We ran a mean-field microkinetic model on RPBE//rev-vdW-DF2 (worse than guessing on published processes) on thermal ALD Rh on Rh(111), pulse sequence [RhCl(CO)2]2 → O2 → NH3 (doses: 10 Pa for 2 s then 100 Pa for 10 s then 100 Pa for 10 s, with 5 s purges) (remark: this model missed its lab check; depends on steps whose barriers are unknown; the model has no sink for the precursor's carbon, so any that stays limits growth; unlimited, CVD-like growth from an endless supply of gas) and found that its net Rh growth per cycle (200 °C) is 4.2 atoms/nm².